First-principles data

intermetallic Cu3Mn (space group Pmmm)
functional: RPBE
remark: not the ground state
density of states within about 0.2 eV of the Fermi level: 0.544 states/eV per atom
mean Fermi velocity: 4.792 10⁵ m/s
spin polarisation near the Fermi level: -48.09 %
largest spin moment on one atom: 3.413 μB